With r2SCAN+rVV10, we obtain for the etch step (*N)SiF3 + F2(g) → *NF + SiF4(g) (F2 breaking the last Si-N back bond; once the site has reacted with 2 HF) on a-Si3N4 with coverages of 4.3 nm⁻² for F and 4.3 nm⁻² for NH (Si center with bond distances of 1.57, 1.58 and 1.58 Å to F and 1.67 Å to N before reaction, 1.67 Å bond cleaved, 1.16 nm² simulation cell) (remark: one patch of a glass that a learned potential made; one site of one small amorphous model; the surface is metastable, as it has a lower form) a highest occupied level of the slab (before the step, relative to vacuum) of -6.19 eV and a lowest unoccupied level of the slab (before the step, relative to vacuum) of -1.98 eV.